Simulation summary

| Compound | Symmetry | Functional | V/N [A^3/atom] |
|---|---|---|---|
| Zr<sub>2</sub>Ge | I4/mcm, No. 140 | DFT (PBEsol) | 19.4 |
| RbCuHfTe<sub>3</sub> | P2<sub>1</sub>/m, No. 11 | r2SCAN meta-GGA | 32.1 |